Simulation summary

PBE run on PdNb2Se5S, atomically thin sheet finished: density of states within about 0.4 eV of the Fermi level = 0.205 states/eV per atom, energy of mixing from PdNb2S6 and PdNb2Se6 as such sheets = -2.065 meV/atom
PBEsol run on FeNi2 in I4/mmm, No. 139, iron-site manganese, 1 in 9 finished: density of states within about 0.4 eV of the Fermi level = 1.047 states/eV per atom, spin polarisation near the Fermi level = -32.80 %, net spin moment of the cell = 34.27 μB, largest spin moment on one atom = 2.801 μB
PBEsol run on KNa3In2Al2 in P-4m2 finished: density of states within about 0.4 eV of the Fermi level = 0.219 states/eV per atom
PBE+D3(BJ) run on Pt3SSe3Te2 in P3m1, No. 156, selenium-site antimony (site 3 of 3), 1 in 12 finished: density of states within about 0.4 eV of the Fermi level = 0.331 states/eV per atom
PW91 run on europium monoselenide (EuSe) in Fm-3m, No. 225 (remark: doubtful) finished: density of states within about 0.4 eV of the Fermi level = 0.811 states/eV per atom, spin polarisation near the Fermi level = 81.09 %
LAK run on Si7CGe6 in Cm, No. 8, silicon-site gallium (site 3 of 7), 7.14% Ga finished: density of states within about 0.4 eV of the Fermi level = 0.109 states/eV per atom
PBEsol run on YSc3AlInAs6 in Pmm2, No. 25 finished: density of states within about 0.4 eV of the Fermi level = 0.247 states/eV per atom
PBEsol run on W4Ge3Si5 in Pm, No. 6, neutral vacancy on the silicon sublattice (site 5 of 5), 24-atom cell finished: density of states within about 0.4 eV of the Fermi level = 0.353 states/eV per atom
PBEsol run on Hf5VC2N4 in Cm, No. 8, hafnium-site tantalum (site 3 of 5), 1 in 15 finished: density of states within about 0.4 eV of the Fermi level = 0.309 states/eV per atom, spin polarisation near the Fermi level = 1.30 %, net spin moment of the cell = 1.386 μB, largest spin moment on one atom = 1.030 μB
optB88-vdW run on iron diiodide (FeI2) in P-3m1, No. 164, neutral vacancy on the iodine sublattice, 24-atom cell finished: density of states within about 0.4 eV of the Fermi level = 0.733 states/eV per atom, spin polarisation near the Fermi level = -34.21 %, net spin moment of the cell = 0.829 μB, largest spin moment on one atom = 3.459 μB
LDA run on hafnium indium carbide MAX phase, carbon-site oxygen, 1 in 8 finished: density of states within about 0.4 eV of the Fermi level = 0.279 states/eV per atom
r2SCAN run on NbW2MoSe8 in P3m1, No. 156 finished: density of states within about 0.4 eV of the Fermi level = 0.207 states/eV per atom
PBEsol run on Si7C in Cm, neutral Si vacancy (site 3 of 7), 32-atom cell finished: density of states within about 0.4 eV of the Fermi level = 0.200 states/eV per atom
LAK run on aluminium (Al) in Fm-3m, No. 225 finished: density of states within about 0.4 eV of the Fermi level = 0.373 states/eV per atom
PBEsol run on TaNbC2 in R-3m, No. 166, carbon-site boron, 1 in 14 finished: density of states within about 0.4 eV of the Fermi level = 0.331 states/eV per atom
r2SCAN run on TiMoN2 in P3m1, No. 156, neutral vacancy on the molybdenum sublattice (site 1 of 2), 32-atom cell finished: density of states within about 0.4 eV of the Fermi level = 0.402 states/eV per atom, spin polarisation near the Fermi level = -7.28 %, net spin moment of the cell = 1.97 μB, largest spin moment on one atom = 0.422 μB